Simulation summary

formula & space group & theory & NN Sc–Ru separation [Å] & NN Sc–Pd separation [Å] & NN Sc–In separation [Å] \\
\hline
Sc$_4$RuPd$_2$In & No. 166 & DFT (r2SCAN) & 2.67 & 2.77 & 2.97 \\